HISS run on Ba3In4Ge2 (C2/m) finished: computed band-gap energy = 0.00 eV
HSE06 run on Ba2IrO4 (I4/mmm), rubidium-for-barium substitution (Rb_{Ba}), site fraction 1/10 finished: average DOS within approximately ±0.4 eV of the Fermi level = 0.365 states/eV per atom
optPBE-vdW run on MnRh2Ga (Fm-3m) finished: average DOS within approximately ±0.4 eV of the Fermi level = 0.620 states/eV per atom, electron spin polarization in an energy window around EF = 75.03 %, highest spin moment of any atom = 3.403 μB
rVV10 run on CdSnZn2O4 (Pm), neutral cadmium-on-zinc antisite defect (Cd_{Zn}) (site 2 of 2), 32-site supercell (remark: doubtful: a label or description may not fit the structure that was computed) finished: computed maximum bandgap in the neighbourhood of the Fermi energy = 0.841 eV, computed occupied-unoccupied gap = 0.841 eV
HSE06 run on LaRhNiGa2 (P4/nmm), neutral rhodium-on-nickel antisite defect (Rh_{Ni}), 30-site supercell finished: average DOS within approximately ±0.4 eV of the Fermi level = 0.418 states/eV per atom
N12 run on HfPt4S4Se6 (C2/m), sheet, 2 layers finished: ionisation energy = 5.21 eV
r2SCAN run on Cu3Au-type PtCu3, (111) slab, 8.5-Å-thick slab finished: workfunction = 4.97 eV
r2SCAN run on Mg2ZrTi (P4mm), (110) slab, 4.2-Å-thick slab finished: mean nearest-neighbour (NN) spacing = 2.869 Å, film thickness measured between the outermost atomic centers = 2.134 Å, closest atom–atom distance = 2.674 Å